DFT results

We ran PBEsol on r2SCAN geometries on one impact of a neutral 25 eV Ar atom on monolayer of WSe2 (incident along the normal, on a line that passes 1.12 Å from Se at the top and 1.16 Å from W 1.7 Å below the top, slab at 0 K, at the moment of the greatest force on the projectile) (remark: not checked against measurements; one trajectory, not a mean) and found that its potential energy (relative to the slab at rest and the projectile far away) is 11.43 eV.
When one impact of a neutral 25 eV Ar atom on reconstructed F-terminated a-Al2O3 surface (perpendicular impact, aimed 0.41 Å laterally from an Al atom 1.6 Å beneath the top and 1.94 Å from an O atom 0.8 Å beneath the top, 0 K slab, at the instant of greatest force on the projectile) is calculated with RPBE on r2SCAN geometries (remark: not checked against measurements; one trajectory, not a mean; a learned potential made the glass), the potential energy (relative to the slab at rest and the projectile far away) is 14.47 eV.
When one impact of a neutral 25 eV Ar atom on Si(100)-(2×1), with one Cl on each dimer atom, after 3.4 exchanges per nm² of Cl for F (incident along the normal, on a line that passes 1.55 Å from F 1.5 Å above the top and 1.89 Å from Si at the top, slab at 0 K, at the moment of the greatest force on the projectile) is calculated with r2SCAN (remark: not checked against measurements; one trajectory, not a mean), the potential energy (relative to the slab at rest and the projectile far away) is 13.00 eV.
We ran r2SCAN on one impact of a neutral 25 eV Kr atom on amorphous SiO2 with free OH at a surface density of 1.4 groups/nm² (perpendicular impact, aimed 0.34 Å laterally from an O atom 0.6 Å beneath the top and 1.46 Å from a Si atom 1.2 Å beneath the top, 0 K slab, at the instant of greatest force on the projectile) (remark: not checked against measurements; one trajectory, not a mean; a learned potential made the glass) and found that its potential energy (relative to the slab at rest and the projectile far away) is 6.01 eV.
When one impact of a neutral 25 eV H atom on pristine amorphous InGaZnO4 surface (perpendicular impact, aimed 0.86 Å laterally from an O atom 2.0 Å beneath the top and 1.02 Å from a Zn atom 2.0 Å beneath the top, 0 K slab, at the instant of greatest force on the projectile) is calculated with PBEsol on r2SCAN geometries (remark: not checked against measurements; one trajectory, not a mean; a learned potential made the glass), the potential energy (relative to the slab at rest and the projectile far away) is 3.21 eV.
When one impact of a neutral 25 eV Ar atom on β-Si3N4 (0001) face with 6.0 F/nm² plus 6.0 NH/nm² (normal incidence aimed 0.15 Å from H and 0.52 Å from N, these being 0.7 Å above and 0.2 Å below the top respectively, slab at 0 K, at F_max on the projectile) is calculated with r2SCAN (remark: not checked against measurements; one trajectory, not a mean), the potential energy (relative to the slab at rest and the projectile far away) is 11.66 eV.
We ran r2SCAN+rVV10 on r2SCAN geometries on one impact of a neutral 25 eV Ar atom on bare Ru(0001) plus 15.9 O/nm² (0° incidence, line of flight 0.79 Å from O located 1.2 Å above the top and 0.77 Å from Ru located at the top, surface temperature 0 K, at the frame of greatest force on the projectile) (remark: not checked against measurements; one trajectory, not a mean) and found that its potential energy (relative to the slab at rest and the projectile far away) is 17.20 eV.
When one impact of a neutral 25 eV Cl atom on adsorbate-free Cu(111) (normal incidence, aimed 0.1 Å from the topmost Cu atom, impact parameters 0.10 Å to top-layer Cu and 1.36 Å to Cu lying 2.1 Å below the top, slab temperature 0 K, at maximum force on the projectile) is calculated with RPBE on r2SCAN geometries (remark: not checked against measurements; one trajectory, not a mean), the potential energy (relative to the slab at rest and the projectile far away) is 16.79 eV.
We ran RPBE on r2SCAN geometries on one impact of a neutral 25 eV Ar atom on bare W(110) plus 14.2 F/nm² (incident along the normal, on a line that passes 1.68 Å from F 1.6 Å above the top and 1.37 Å from F 1.3 Å above the top, slab at 0 K, at the moment of the greatest force on the projectile) (remark: not checked against measurements; one trajectory, not a mean) and found that its potential energy (relative to the slab at rest and the projectile far away) is 16.10 eV.
When one impact of a neutral 25 eV Ne atom on freestanding monolayer h-BN (incident along the normal, aimed at a point 0.1 Å from the highest B atom, on a line that passes 0.10 Å from B at the top and 1.38 Å from N at the top, slab at 0 K, at the moment of the greatest force on the projectile) is calculated with r2SCAN+rVV10 on r2SCAN geometries (remark: not checked against measurements; one trajectory, not a mean), the potential energy (relative to the slab at rest and the projectile far away) is 15.21 eV.